1. Ge₃Si [R3̄m, No. 166], Bi_Ge (site 2 of 3), biaxial ε∥ = +1% in (0001) ({111} in cubic indices), 1/24 substitution: GGA-PBE calculated gap between filled and empty levels 0.000 eV
2. Ga₅AlN₃P₃ [P3m1, No. 156], O_N (next to 3 Al and 1 Ga), sublattice concentration 1/9: GGA-PBE calculated gap between filled and empty levels 0.000 eV